* InGaPSb (#160), uniaxially strained by -1.5% along [11-20]: PBEsol density of states within about 0.2 eV of the Fermi level 0.157 states/eV per atom, mean Fermi velocity 3.873 10⁵ m/s, energy relative to the unstrained cell 1.002 meV/atom, uniaxial stress, positive in tension -0.786 GPa
* CoPdB (#46): AM05 density of states within about 0.2 eV of the Fermi level 0.958 states/eV per atom, spin polarisation near the Fermi level -42.62 %, largest spin moment on one atom 0.638 μB
* HgCuAs (#129), P = 1.5 GPa: PBE+SOC density of states within about 0.2 eV of the Fermi level 0.319 states/eV per atom
* RuNbO$_4$ (#65), uniaxially strained by -2.4% along [010]: PBEsol density of states within about 0.2 eV of the Fermi level 0.631 states/eV per atom, energy relative to the unstrained cell 8.139 meV/atom, uniaxial stress, positive in tension -9.969 GPa
* Fe$_6$GeAs (#166), keeping the Ru$_6$GeAs lattice: PBE density of states within about 0.2 eV of the Fermi level 0.984 states/eV per atom, spin polarisation near the Fermi level -55.00 %, largest spin moment on one atom 2.740 μB
* TiCoGe (#189): PBEsol density of states within about 0.2 eV of the Fermi level 0.812 states/eV per atom, spin polarisation near the Fermi level 6.23 %, largest spin moment on one atom 0.129 μB
* ScTe (#194), uniaxially strained by +3% along [0001]: SCAN (remark: doubtful: the average over energy may be far from the value at the Fermi level itself, and can even change the other way) density of states within about 0.2 eV of the Fermi level 0.626 states/eV per atom
* LuCoMnO$_4$ (#160), -1.5% isotropic strain within the (0001) plane: PBE (remark: doubtful) density of states within about 0.2 eV of the Fermi level 0.164 states/eV per atom, spin polarisation near the Fermi level -58.50 %
* CsCl-type TiFe: LDA density of states within about 0.2 eV of the Fermi level 0.323 states/eV per atom, mean Fermi velocity 4.486 10⁵ m/s
* InGaSbAs (#156): PBEsol density of states within about 0.2 eV of the Fermi level 0.117 states/eV per atom
* Ga$_2$AlN$_2$Sb (#44): PBEsol density of states within about 0.2 eV of the Fermi level 0.216 states/eV per atom
* Al$_2$AgCu (#187): LDA density of states within about 0.2 eV of the Fermi level 0.310 states/eV per atom, mean Fermi velocity 8.174 10⁵ m/s
* SbBP2 (P-3m1): SCAN density of states within about 0.2 eV of the Fermi level 0.255 states/eV per atom
* MoBiBr (#187): PBE+D3(BJ) density of states within about 0.2 eV of the Fermi level 1.112 states/eV per atom
* AlMoN$_2$ (#164): PBE density of states within about 0.2 eV of the Fermi level 0.280 states/eV per atom, mean Fermi velocity 6.503 10⁵ m/s
* C54 TiSi2 (Fddd), at 6 GPa: MS2 density of states within about 0.2 eV of the Fermi level 0.336 states/eV per atom